{"compound": "Ge0.867Cr0.133Te", "space_group": "R3m", "system": "random alloy", "method": "r2SCAN+rVV10", "average first-neighbour Ge–Te interatomic distance [Å]": 2.99, "average first-neighbour Cr–Te interatomic distance [Å]": 2.90}
{"compound": "Fe₀.₂₅₄Pt₀.₇₄₆", "space_group": "Fm-3m, no. 225", "system": "configurationally random alloy", "method": "r²SCAN", "average NN distance d(Fe–Fe) [Å]": 2.83, "average first-neighbour Fe–Pt interatomic distance [Å]": 2.70, "average NN distance d(Pt–Pt) [Å]": 2.78}
{"compound": "TiTeS", "space_group": "P-3m1, no. 164", "system": "configurationally random alloy", "method": "r2SCAN+rVV10", "average first-neighbour Ti–Te interatomic distance [Å]": 2.77, "average first-neighbour Ti–S interatomic distance [Å]": 2.42}
{"compound": "Ga₁.₈₇₅Sc₀.₁₂₅O₃", "space_group": "C2/m, no. 12", "system": "configurationally random alloy", "method": "r²SCAN", "average first-neighbour Ga–O interatomic distance [Å]": 1.94, "average first-neighbour Sc–O interatomic distance [Å]": 2.02}